Relaxed structures from a DFT study of B on C's site at the Si core of the 90° Shockley partial in SiC (F-43m)

They can include metastable forms and reference structures, such as a clean host or a free molecule. Learned potentials proposed many of the starting structures, and made any amorphous part.

The defect in the dipole's cell (BC287Si288, charge +2, net moment 1 μB), relaxed in r2SCAN:
576
Lattice="15.0888 -15.1411 0.0158 16.9147 15.1411 -0.0209 0 0 12.3218" pbc="T T T"
C 15.716 -12.926 0.015
Si 17.457 -12.276 0.019
C 12.057 -10.423 0.013
C 17.396 -10.392 0.012
Si 13.837 -9.784 0.012
Si 19.142 -9.726 0.007
C 8.445 -7.893 0.02
C 13.825 -7.888 0.007
Si 10.246 -7.263 0.007
Si 15.608 -7.256 0.006
C 20.928 -5.37 0.004
Si 22.702 -4.777 0.02
Si 6.627 -4.694 0.015
C 22.755 -2.895 0.021
C 27.853 -2.917 0.007
C 6.588 -2.778 0.014
Si 2.895 -2.195 0.018
C 2.64 -0.304 0.041
Si 0.821 0.324 0.009
C 27.271 2.153 0.007
C 5.868 2.308 0.002
Si 29.047 2.823 -0.003
C 12.836 4.74 -0.002
C 18.145 4.734 -0.002
C 23.546 4.678 0.029
Si 25.351 5.32 0.006
Si 14.614 5.368 -0.003
Si 19.947 5.355 0.004
C 9.341 7.249 -0.003
C 14.63 7.246 0.003
C 19.97 7.256 0.003
Si 11.107 7.858 0.017
Si 16.4 7.885 -0.001
Si 21.763 7.887 0.009
C 11.086 9.717 0.046
C 16.37 9.773 -0.004
C 21.751 9.799 0
Si 12.833 10.357 0.004
Si 18.137 10.409 -0.005
C 18.05 12.301 -0.011
Si 14.479 12.906 -0.016
Si 6.071 0.463 0.051
Si 23.542 2.753 0.065
Si 24.527 -2.321 0.17
C 25.06 -0.499 0.607
C 26.595 -0.495 1.317
C 20.027 -10.345 1.54
C 16.492 -7.883 1.546
C 21.775 -7.866 1.539
Si 12.932 -7.266 1.548
Si 23.547 -7.28 1.549
Si 18.259 -7.242 1.545
C 12.97 -5.362 1.545
C 18.292 -5.363 1.541
Si 9.384 -4.712 1.532
Si 14.774 -4.736 1.541
Si 20.067 -4.744 1.543
C 20.148 -2.863 1.535
C 9.444 -2.807 1.501
C 14.876 -2.842 1.538
Si 11.312 -2.194 1.517
Si 16.693 -2.206 1.531
C 22.168 -0.379 1.485
C 11.592 -0.294 1.511
C 16.917 -0.319 1.514
Si 13.426 0.333 1.515
Si 18.751 0.313 1.491
Si 30.182 0.309 1.515
Si 8.475 0.559 1.51
C 3.264 2.239 1.543
C 13.605 2.214 1.527
C 18.947 2.2 1.522
C 8.401 2.366 1.535
Si 15.403 2.849 1.529
Si 20.788 2.804 1.53
Si 4.968 2.94 1.539
Si 10.181 2.939 1.541
C 15.48 4.733 1.536
C 20.841 4.708 1.541
C 26.244 4.658 1.541
C 10.205 4.784 1.536
Si 6.689 5.428 1.516
Si 11.979 5.379 1.541
Si 17.268 5.368 1.537
C 17.29 7.259 1.539
Si 13.748 7.872 1.545
Si 19.074 7.891 1.54
C 13.719 9.748 1.547
C 19.053 9.791 1.538
Si 15.47 10.394 1.537
Si 20.836 10.432 1.538
C 15.383 12.28 1.525
Si 17.122 12.929 1.527
C 16.905 14.821 1.524
C 13.058 -12.94 1.55
Si 14.816 -12.297 1.555
C 14.741 -10.409 1.552
Si 11.133 -9.817 1.555
Si 16.504 -9.768 1.552
C 11.134 -7.901 1.551
Si 7.547 -7.247 1.562
C 23.545 -5.438 1.557
C 7.56 -5.311 1.554
Si 25.296 -4.833 1.624
C 3.856 -2.802 1.56
Si 21.925 -2.267 1.55
Si 26.971 -2.329 1.555
Si 5.646 -2.143 1.567
C 5.376 -0.24 1.617
Si 3.484 0.358 1.57
Si 26.27 2.72 1.553
Si 22.651 5.323 1.568
C 11.985 7.239 1.553
C 22.668 7.248 1.551
C 25.268 -2.993 1.715
C 24.382 2.105 1.656
Si 23.919 0.232 1.867
Si 8.602 -2.152 3.046
C 9.089 -0.293 3.015
C 19.536 -0.332 3.049
C 29.288 -0.339 3.014
Si 21.336 0.271 3.014
Si 27.407 0.262 2.965
C 15.72 -12.927 3.095
Si 17.461 -12.278 3.102
C 12.054 -10.431 3.092
C 17.396 -10.397 3.093
Si 13.834 -9.788 3.091
Si 19.142 -9.742 3.09
C 8.444 -7.895 3.1
C 13.826 -7.893 3.087
C 19.13 -7.876 3.086
Si 10.243 -7.258 3.092
Si 15.608 -7.258 3.085
Si 20.892 -7.258 3.082
C 15.647 -5.367 3.08
C 20.904 -5.406 3.083
C 10.269 -5.336 3.086
Si 22.671 -4.837 3.09
Si 6.66 -4.657 3.098
Si 12.085 -4.723 3.083
Si 17.432 -4.732 3.079
C 22.677 -3.014 3.086
C 27.856 -2.903 3.102
C 12.164 -2.812 3.082
C 17.532 -2.845 3.073
C 6.664 -2.673 3.101
Si 2.886 -2.198 3.094
Si 14.017 -2.205 3.076
Si 19.324 -2.219 3.072
C 2.653 -0.303 3.099
C 14.237 -0.314 3.068
Si 0.833 0.325 3.078
Si 16.078 0.325 3.06
Si 10.849 0.358 3.081
C 10.999 2.237 3.066
C 16.261 2.21 3.065
C 21.651 2.157 3.093
C 27.246 2.158 3.066
C 5.809 2.377 3.091
Si 18.075 2.842 3.065
Si 29.035 2.812 3.064
Si 12.778 2.861 3.071
Si 7.544 3.013 3.071
C 12.837 4.735 3.08
C 18.149 4.734 3.074
C 23.543 4.677 3.129
C 7.566 4.841 3.063
Si 25.352 5.316 3.089
Si 9.337 5.416 3.075
Si 14.614 5.366 3.078
Si 19.952 5.356 3.08
C 14.628 7.244 3.083
C 9.339 7.261 3.08
C 19.977 7.263 3.08
Si 11.109 7.854 3.1
Si 16.399 7.884 3.079
Si 21.773 7.898 3.087
C 11.095 9.702 3.127
C 16.368 9.771 3.077
C 21.771 9.827 3.08
Si 12.833 10.36 3.093
Si 18.134 10.407 3.075
C 18.044 12.299 3.067
Si 14.474 12.915 3.057
Si 6.003 0.535 3.228
Si 23.53 2.753 3.185
Si 24.36 -2.344 3.266
C 23.843 -0.511 3.731
Si 8.104 0.538 4.321
C 22.301 -0.498 4.401
C 26.739 -0.382 4.549
C 13.043 -12.944 4.626
Si 14.809 -12.303 4.633
C 14.737 -10.413 4.632
C 20.024 -10.347 4.642
Si 11.152 -9.796 4.634
Si 16.5 -9.771 4.632
C 11.146 -7.89 4.629
C 16.489 -7.886 4.627
C 21.774 -7.859 4.627
Si 12.938 -7.26 4.625
Si 23.546 -7.27 4.637
Si 7.546 -7.247 4.64
Si 18.256 -7.245 4.625
C 12.976 -5.36 4.619
C 18.287 -5.369 4.621
C 23.547 -5.421 4.643
C 7.556 -5.31 4.638
Si 20.06 -4.756 4.621
Si 9.373 -4.694 4.631
Si 14.778 -4.735 4.618
C 20.134 -2.885 4.616
C 3.826 -2.828 4.63
C 9.413 -2.756 4.634
C 14.88 -2.841 4.611
Si 21.907 -2.323 4.608
Si 26.966 -2.272 4.632
Si 5.594 -2.157 4.637
Si 11.301 -2.182 4.64
Si 16.695 -2.205 4.611
C 16.911 -0.317 4.601
Si 13.445 0.342 4.624
Si 18.729 0.318 4.592
Si 30.161 0.306 4.574
C 3.253 2.234 4.635
C 13.621 2.22 4.612
C 18.934 2.206 4.61
C 8.423 2.342 4.574
Si 20.769 2.819 4.617
Si 26.341 2.8 4.639
Si 4.961 2.934 4.639
Si 10.18 2.923 4.594
Si 15.417 2.851 4.609
C 15.485 4.735 4.616
C 20.834 4.719 4.625
C 26.28 4.703 4.624
C 10.209 4.776 4.608
Si 22.645 5.335 4.649
Si 6.685 5.433 4.609
Si 11.98 5.38 4.621
Si 17.272 5.367 4.616
C 11.987 7.239 4.636
C 17.29 7.256 4.619
C 22.665 7.255 4.632
Si 13.75 7.871 4.625
Si 19.072 7.886 4.62
C 13.722 9.742 4.627
C 19.046 9.782 4.616
Si 15.47 10.397 4.616
Si 20.824 10.418 4.618
C 15.381 12.286 4.604
Si 17.122 12.93 4.606
C 16.904 14.823 4.59
Si 25.305 -4.821 4.682
C 25.282 -2.971 4.739
C 5.204 -0.28 4.702
C 11.577 -0.284 4.66
Si 3.431 0.346 4.661
C 24.556 2.139 4.742
Si 24.991 0.258 4.954
C 7.878 -0.286 6.01
Si 21.508 0.263 6.043
Si 8.345 -2.17 6.114
Si 19.335 -2.215 6.147
C 14.279 -0.317 6.146
C 19.62 -0.334 6.094
C 29.372 -0.342 6.131
Si 16.088 0.325 6.141
Si 27.573 0.26 6.083
C 21.682 2.159 6.135
C 11.043 2.336 6.147
Si 18.074 2.845 6.15
Si 7.572 2.965 6.12
C 7.572 4.809 6.137
Si 9.338 5.403 6.148
Si 14.48 12.906 6.146
C 15.712 -12.928 6.177
Si 17.452 -12.278 6.183
C 12.058 -10.426 6.174
C 17.393 -10.393 6.174
Si 13.837 -9.785 6.173
Si 19.138 -9.726 6.171
C 8.445 -7.891 6.18
C 13.827 -7.89 6.167
C 19.134 -7.858 6.166
Si 10.246 -7.261 6.168
Si 15.609 -7.256 6.166
Si 20.901 -7.234 6.165
C 15.647 -5.364 6.161
C 20.926 -5.367 6.166
C 10.279 -5.345 6.156
Si 22.702 -4.776 6.181
Si 6.61 -4.705 6.177
Si 12.096 -4.734 6.158
Si 17.433 -4.729 6.16
C 22.755 -2.894 6.182
C 27.854 -2.916 6.169
C 6.544 -2.8 6.175
C 12.195 -2.834 6.151
C 17.535 -2.84 6.153
Si 2.888 -2.198 6.18
Si 14.035 -2.207 6.152
C 2.636 -0.307 6.203
Si 0.819 0.322 6.171
Si 6.045 0.389 6.211
Si 10.972 0.507 6.222
C 16.265 2.212 6.151
C 27.271 2.153 6.168
C 5.869 2.271 6.161
Si 23.542 2.753 6.226
Si 29.047 2.821 6.158
Si 12.821 2.903 6.152
C 18.147 4.735 6.158
C 23.546 4.679 6.19
C 12.855 4.761 6.16
Si 25.352 5.32 6.167
Si 14.627 5.38 6.159
Si 19.948 5.354 6.164
C 9.339 7.25 6.157
C 14.635 7.254 6.164
C 19.968 7.254 6.163
Si 11.106 7.86 6.178
Si 16.403 7.889 6.16
Si 21.759 7.883 6.17
C 11.086 9.718 6.207
C 16.37 9.775 6.157
C 21.74 9.79 6.161
Si 12.834 10.358 6.166
Si 18.135 10.408 6.156
C 18.045 12.299 6.151
Si 24.527 -2.32 6.331
C 25.06 -0.499 6.768
Si 8.74 0.532 7.405
C 26.595 -0.495 7.478
C 9.419 -2.753 7.62
C 22.167 -0.378 7.646
C 8.435 2.331 7.642
C 13.058 -12.941 7.712
Si 14.816 -12.298 7.718
C 14.741 -10.409 7.714
C 20.026 -10.353 7.698
Si 11.134 -9.819 7.714
Si 16.503 -9.768 7.714
C 11.136 -7.904 7.708
C 16.492 -7.882 7.708
C 21.772 -7.863 7.699
Si 12.933 -7.268 7.707
Si 23.545 -7.279 7.709
Si 7.547 -7.245 7.723
Si 18.258 -7.241 7.706
C 12.973 -5.364 7.701
C 18.291 -5.361 7.702
C 23.544 -5.437 7.718
C 7.557 -5.306 7.712
Si 9.375 -4.691 7.675
Si 14.776 -4.737 7.701
Si 20.066 -4.742 7.705
C 20.147 -2.861 7.696
C 3.843 -2.812 7.724
C 14.88 -2.84 7.696
Si 21.924 -2.267 7.711
Si 26.971 -2.329 7.716
Si 5.625 -2.15 7.74
Si 11.327 -2.184 7.671
Si 16.697 -2.204 7.692
C 11.702 -0.303 7.705
C 16.924 -0.317 7.677
Si 13.492 0.339 7.69
Si 18.755 0.315 7.653
Si 30.184 0.309 7.678
Si 3.484 0.351 7.737
C 3.261 2.233 7.704
C 13.631 2.221 7.691
C 18.949 2.201 7.685
Si 26.27 2.72 7.714
Si 20.789 2.805 7.692
Si 4.969 2.924 7.69
Si 15.42 2.855 7.693
Si 10.194 2.956 7.692
C 15.488 4.737 7.698
C 20.841 4.709 7.703
C 26.244 4.658 7.702
C 10.212 4.796 7.696
Si 22.652 5.323 7.729
Si 6.685 5.43 7.672
Si 11.986 5.387 7.702
Si 17.273 5.371 7.699
C 11.988 7.245 7.715
C 22.668 7.249 7.712
C 17.291 7.26 7.7
Si 13.75 7.876 7.706
Si 19.074 7.891 7.702
C 13.72 9.75 7.709
C 19.05 9.788 7.699
Si 15.47 10.396 7.698
Si 20.83 10.427 7.701
C 15.383 12.281 7.688
Si 17.123 12.929 7.69
C 16.908 14.821 7.69
Si 25.296 -4.832 7.785
C 5.352 -0.255 7.792
C 24.381 2.105 7.817
C 25.268 -2.992 7.876
Si 23.919 0.233 8.028
C 9.114 -0.285 9.037
Si 27.407 0.262 9.126
Si 19.143 -9.744 9.247
C 13.826 -7.893 9.248
C 19.13 -7.877 9.245
Si 10.243 -7.257 9.243
Si 15.608 -7.257 9.246
Si 20.892 -7.258 9.243
C 15.646 -5.366 9.241
C 20.903 -5.406 9.245
C 10.271 -5.336 9.225
Si 12.088 -4.728 9.237
Si 17.431 -4.731 9.241
C 22.677 -3.014 9.247
C 12.173 -2.82 9.232
C 17.532 -2.844 9.235
Si 14.025 -2.206 9.235
Si 19.324 -2.218 9.234
Si 8.612 -2.133 9.199
C 14.265 -0.315 9.246
C 19.536 -0.331 9.212
C 29.289 -0.339 9.176
Si 0.838 0.324 9.245
Si 16.092 0.326 9.23
Si 21.336 0.271 9.176
Si 10.865 0.351 9.224
C 11.005 2.238 9.216
C 16.266 2.211 9.233
C 27.246 2.159 9.227
C 5.817 2.367 9.239
Si 18.078 2.843 9.23
Si 29.035 2.812 9.225
Si 12.782 2.862 9.23
Si 7.555 2.995 9.185
C 12.84 4.736 9.239
C 18.151 4.735 9.237
C 7.57 4.832 9.202
Si 25.352 5.317 9.249
Si 9.337 5.418 9.231
Si 14.616 5.367 9.238
Si 19.953 5.357 9.243
C 14.63 7.245 9.243
C 9.339 7.263 9.241
C 19.978 7.264 9.242
Si 16.4 7.885 9.241
Si 21.774 7.9 9.248
C 16.369 9.772 9.239
C 21.773 9.829 9.24
Si 18.135 10.408 9.238
C 18.046 12.299 9.232
Si 14.474 12.915 9.219
C 15.722 -12.927 9.258
Si 17.463 -12.28 9.263
C 12.054 -10.431 9.253
C 17.396 -10.398 9.254
Si 13.834 -9.788 9.252
C 8.445 -7.895 9.259
Si 22.671 -4.837 9.251
Si 6.663 -4.652 9.26
C 27.856 -2.903 9.264
C 6.669 -2.67 9.261
Si 2.889 -2.198 9.261
C 2.661 -0.304 9.271
C 21.651 2.157 9.255
Si 23.53 2.754 9.347
C 23.543 4.677 9.291
Si 11.11 7.855 9.261
C 11.095 9.703 9.289
Si 12.833 10.361 9.255
Si 24.359 -2.344 9.427
Si 6.027 0.522 9.376
C 23.843 -0.512 9.892
Si 8.142 0.561 10.356
C 22.301 -0.499 10.562
C 26.738 -0.382 10.71
Si 30.161 0.306 10.736
C 8.416 2.37 10.696
Si 10.168 2.925 10.739
C 13.044 -12.943 10.787
Si 14.81 -12.302 10.795
C 14.737 -10.412 10.794
C 20.028 -10.345 10.797
Si 11.151 -9.794 10.793
Si 16.501 -9.771 10.792
C 11.144 -7.888 10.786
C 16.489 -7.885 10.788
C 21.777 -7.865 10.785
Si 12.937 -7.26 10.786
Si 23.548 -7.271 10.798
Si 7.547 -7.246 10.801
Si 18.256 -7.246 10.785
C 12.974 -5.36 10.778
C 18.287 -5.369 10.782
C 23.547 -5.421 10.804
C 7.562 -5.311 10.796
Si 20.06 -4.757 10.782
Si 25.305 -4.821 10.843
Si 9.386 -4.71 10.774
Si 14.776 -4.736 10.78
C 20.134 -2.886 10.778
C 3.844 -2.818 10.794
C 9.449 -2.804 10.76
C 14.879 -2.843 10.774
Si 21.907 -2.324 10.769
Si 26.966 -2.272 10.793
Si 11.308 -2.199 10.785
Si 16.694 -2.205 10.775
Si 5.623 -2.146 10.808
C 11.57 -0.3 10.801
C 16.914 -0.318 10.772
Si 3.452 0.348 10.831
Si 13.427 0.333 10.787
Si 18.73 0.318 10.758
C 3.263 2.236 10.795
C 13.606 2.213 10.775
C 18.935 2.206 10.774
Si 15.407 2.848 10.774
Si 20.769 2.819 10.78
Si 26.34 2.8 10.8
Si 4.969 2.939 10.784
C 15.481 4.732 10.778
C 20.834 4.72 10.787
C 26.28 4.704 10.785
C 10.21 4.778 10.764
Si 22.645 5.335 10.811
Si 6.693 5.425 10.76
Si 11.978 5.378 10.78
Si 17.269 5.366 10.778
C 11.987 7.238 10.796
C 17.29 7.256 10.78
C 22.666 7.255 10.793
Si 13.75 7.87 10.785
Si 19.074 7.888 10.782
C 13.723 9.742 10.788
C 19.051 9.785 10.777
Si 15.47 10.397 10.777
Si 20.832 10.425 10.78
C 15.382 12.286 10.766
Si 17.123 12.931 10.768
C 16.904 14.823 10.753
C 25.282 -2.972 10.9
C 5.248 -0.265 10.883
C 24.556 2.139 10.903
Si 24.99 0.258 11.115
B 8.347 -0.266 12.148
Si 21.508 0.262 12.205
Si 27.572 0.26 12.244
C 19.136 -7.858 12.326
Si 20.904 -7.238 12.324
C 10.28 -5.352 12.317
C 15.645 -5.364 12.323
Si 12.094 -4.735 12.32
Si 17.432 -4.731 12.321
C 12.192 -2.836 12.314
C 17.534 -2.842 12.315
Si 8.454 -2.222 12.286
Si 14.028 -2.211 12.315
Si 19.334 -2.217 12.309
C 14.257 -0.321 12.312
C 19.621 -0.335 12.258
C 29.37 -0.342 12.291
Si 16.073 0.322 12.306
Si 10.799 0.444 12.315
C 16.256 2.209 12.313
C 21.683 2.158 12.296
C 10.977 2.284 12.304
Si 18.068 2.844 12.312
Si 12.775 2.873 12.311
Si 7.584 2.967 12.269
C 7.578 4.809 12.298
Si 9.342 5.402 12.307
